| Crystal | Space group | System | Functional | Surface formation energy [J m⁻²] |
|---|---|---|---|---|
| Cu2HfSe3 | C2/m | (40-1) surface | DFT (r2SCAN) | 0.3 |
| SnIn2MgN4 | Pmn21 | (110) face | DFT (r2SCAN) | 1.5 |